Computed values

We ran r2SCAN+U on CoSnF8 (space group C2) and found that its ΔEf is -2.1 eV atom⁻¹. We ran r2SCAN+U+rVV10 on TiTeCl2 (space group C2/m) and found that its theoretical density is 3.60 g/cm3 and its energy above the convex hull of competing phases is 66 meV per atom.